Computed values

monoclinic Bi2RuO6 (#8)
functional: r2SCAN+rVV10
crystallographic density D_x: 8.88 g cm⁻³
E_coh per atom: 4.44 eV per atom

rhombohedral MnPdF4 (#148)
functional: r2SCAN+U
crystallographic density D_x: 5.34 g cm⁻³
formation energy with respect to competing phases: 22 meV atom⁻¹

Ti15MnC13 (R3m)
functional: DFT-r2SCAN
crystallographic density D_x: 4.78 g cm⁻³
E_coh per atom: 6.85 eV per atom
density of states at the Fermi level: 0.261 per eV per atom

Co13Pd4B2 (Cmmm)
functional: DFT-r2SCAN
crystallographic density D_x: 9.24 g cm⁻³
formation energy with respect to competing phases: 169 meV atom⁻¹
E_coh per atom: 4.68 eV per atom
density of states at the Fermi level: 0.61 per eV per atom